Simulation summary

* La₂AgBi [P4/mmm, No. 123]: hybrid DFT (HSE06) density of states within about 0.4 eV of the Fermi level 0.708 states/eV per atom
* ScInTe2 [R3m], neutral In vacancy, 28-atom cell: DFT (PBEsol) density of states within about 0.4 eV of the Fermi level 0.166 states/eV per atom
* RuNiGaAl [Pmmm, No. 47], tin substituting for aluminum (SnAl), 12.5% Sn substitution: r2SCAN+rVV10 density of states within about 0.4 eV of the Fermi level 0.341 states/eV per atom
* AgSn4Se5 [I4/m], (110) surface, 19.6 Å film: DFT (PBEsol) calculated band gap 0.0 eV